DFT results

MS-PBEl gives BiLiSr in P-6m2 a V/N of 31 A^3/atom.
r2SCAN0 gives thiourea phase I (CH$_4$N$_2$S) (P = 1 GPa) a calculated E$_g$^dir of 5.466 eV.